| crystal | symmetry | case | theory | remark | result |
|---|---|---|---|---|---|
| La2PdPtGa4Al8 | I4/mmm | - | DFT-r2SCAN | - | formation energy -0.7 eV per atom |
| VGeO4 | I41md, No. 109 | - | optB88-vdW+U | - | magnetic moment 0.2 μB per atom |
| ilmenite-type SnZnO3(10-11) | R-3, No. 148 | d_slab = 17.5 Å | DFT-PBEsol | - | surface energy 1.7 J/m² |
| HgCd2Mg3Te6 | P3m1, No. 156 | V_Hg[0] defect, 48-atom cell, μi = μi(pure element) | DFT-HSE06 | doubtful: it includes the strain energy of another functional's geometry | formation energy 2.8 eV |